{"compound": "YC3", "space_group": "Cmcm", "method": "DFT (r2SCAN)", "net moment [μB per atom]": 0.00}
{"compound": "potassium metatitanate (K2TiO3)", "space_group": "Cmcm", "system": "temperature: 300", "method": "Boltzmann equation in r2SCAN", "mean lattice thermal conductivity at 300 K by the Boltzmann equation in r2SCAN [W/(m K)]": 2.44}
{"compound": "rubidium dibromoiodide (RbIBr2)", "space_group": "P2_1/m", "method": "r2SCAN+rVV10", "volume [Å³ per atom]": 37.9}
{"compound": "Cd4PI5", "space_group": "Pmm2", "method": "r2SCAN+rVV10", "change of the mean refractive index with pressure [10⁻³ per GPa]": 45.70, "largest stress-optic coefficient [per TPa]": 62, "largest acousto-optic figure of merit for longitudinal sound [10⁻¹⁵ s³/kg]": 115.54, "largest Brillouin figure n⁷p²/ρv [10⁻⁹ m² s/kg]": 1145.1}